{"formula": "In2GaAs2Sb", "sg": "Pmm2", "case": "neutral As vacancy (site 3 of 4), 24-atom cell, from the pure elements", "xc": "PBEsol", "formation energy [eV]": 2.15}
{"formula": "ZrCoZn4", "sg": "Pmma", "case": "neutral Co vacancy, 24-atom cell, from the pure elements", "xc": "LDA", "remark": "doubtful: it includes the strain energy of another functional's geometry", "formation energy [eV]": 0.52}
{"formula": "monoclinic Cd₃Zn₃S₂Se₄", "sg": "Pm, #6", "case": "neutral interstitial H atom (Hᵢ), 24-atom cell, from the pure elements", "xc": "optB88-vdW", "remark": "doubtful: it includes the strain energy of another functional's geometry", "formation energy [eV]": 2.12}
{"formula": "orthorhombic TiNbWRu", "sg": "Pmmm, #47", "case": "neutral W on the Nb site (W_Nb), 32-atom cell, from the pure elements", "xc": "PBEsol", "formation energy [eV]": 0.26}